{"compound": "glassy In₂O₃", "system": "In atom (bonded to 6 O at 2.09 to 2.25 Å), defect-free, melt-quenched sample 3", "method": "HSE06 on r2SCAN geometries", "remark": "such values missed their lab check, which had only other elements; a learned potential made the glass; the sign means little, as η is near 1", "quadrupole coupling C_Q of ¹¹⁵In [MHz]": 222}